| compound | space group | system | method | remark | result |
|---|---|---|---|---|---|
| rearranged form of bare monoclinic ZrO2(001) | - | cell area 1.07 nm² | r2SCAN+rVV10 | - | valence-band maximum (VBM) of the upper half-slab on the absolute vacuum scale -8.02 eV; LUMO level of the upper half of the slab relative to vacuum -3.51 eV |
| surface reaction cyclo[C(CH₂CH₃)(SiI₂)CHCHCHCH]* -> cyclo[C(CH₂CH₃)(SiI)CHCHCHCH]* + I* on mixed Ni–Si-terminated NiSi(010) (cell setting with b < a < c) | - | - | harmonic transition-state theory on r2SCAN+rVV10//rev-vdW-DF2 | the same calculation in rev-vdW-DF2 missed its lab check on barriers | log10 of the forward rate coefficient in s⁻¹ at 200 °C 9.2; log10 of the forward rate coefficient in s⁻¹ at 300 °C 9.7; log10 of the forward rate coefficient in s⁻¹ at 400 °C 10.2; log10 k_b (s⁻¹ per site, unit coverages) at 300 °C 5.5 |
| O on C's site with added H near the interface of nitrided SiO2 on the polar faces of 4H-SiC | - | d = 6.8 Å into 4H-SiC, interface 1, 4H-SiC (0001) (Si face)/nitrided SiO₂ | r2SCAN | one site in one model; the passivant doesn't stay bonded at the defect; not checked against measurements | passivation reaction energy referenced to H₂ molecules, with the Fermi level at midgap of 4H-SiC (negative = exothermic) 0.33 eV |
| zinc-blende GaP | F-43m | Ti on Ga's site, charge 0, spin 1/2, about D2 symmetry, nucleus: Ga with 4 P at 2.36 to 2.37 Å, 3.88 Å from the atom with the most spin, mean of 4 alike | HSE06 | the isotropic part lacks core polarization | ⁶⁹Ga isotropic hyperfine coupling 2.68 MHz; axial hyperfine coupling constant b of ⁶⁹Ga (with A∥ = a + 2b) -0.41 MHz |
| Ir(111), with a quarter layer of O in fcc hollows (2×2) | - | N atom (bonded to 2 C and Si; one of 2 alike) of intact adsorbed SiH2(NMe2)2, coverage 0.98 per nm² | r2SCAN ΔSCF on r2SCAN+rVV10 geometries | not checked against measurements; at best metastable, as a reacted form is lower | core-level N 1s binding-energy shift (relative to N bonded to 2 C and Si in gaseous SiH2(NMe2)2, after adding the adsorbate-free surface's work function) 0.19 eV; initial-state part of the N 1s shift (relative to N bonded to 2 C and Si in gaseous SiH2(NMe2)2, after adding the adsorbate-free surface's work function) 2.15 eV; final-state (screening) part of the N 1s shift (relative to N bonded to 2 C and Si in gaseous SiH2(NMe2)2, after adding the adsorbate-free surface's work function) -1.96 eV |
| α-Al₂O₃(0001) with mixed termination after chlorination, 5.1 terminal Cl and 5.1 bridging OH per square nanometre | - | C atom (in C6H18N3Zr; bonded to 3 H and N; one of 6 alike) of the adsorbed product of the step O-H* + Zr(NMe2)4 → O-Zr(NMe2)3* + HNMe2, areal coverage of 0.73 per square nanometer | HSE06 ΔSCF on r2SCAN+rVV10 geometries | not checked against measurements; the product may have lower forms | ΔE_B(C 1s) referenced to the mean of 8 C atoms bonded to 3 H and N in gas-phase TDMAZ 1.51 eV |
| hafnium zirconate (HfZrO₄) | P-1, No. 2 | Mnᵢ, ordered alloy | HSE06 | a lower state may be missing; less sure for a partly filled d or f shell; the host's gap may be too narrow; this method missed its lab check | (+2/+3) triple donor level above the valence band 2.24 eV; (+2/+3) triple donor level below the conduction band 3.21 eV; (+1/+2) double donor level above the valence band 4.00 eV; (+1/+2) double donor level below the conduction band 1.45 eV |
| cubic Y2O3 | Ia-3 | Ni on Y's site, charge -1, spin 1, on the Y site with 6 O at a mean 2.28 Å, about S6 symmetry, nucleus: O with 3 Y at 2.22 to 2.29 Å and 1 Ni at 2.24 Å, 2.24 Å from the atom with the most spin, mean of 6 alike | HSE06 | - | ¹⁷O A_iso -13.3 MHz; electron–nuclear dipolar coupling constant T for ¹⁷O (A∥ = A_iso + 2T) -3.69 MHz; ¹⁷O nuclear quadrupole coupling e²Qq/h -2.37 MHz; asymmetry parameter of the electric-field-gradient (EFG) tensor 0.06; ∫(ρ↑ − ρ↓) dV over the atom's Voronoi cell 0.035 electrons; s contribution to the site's PAW-sphere spin magnetisation 0.003 electrons |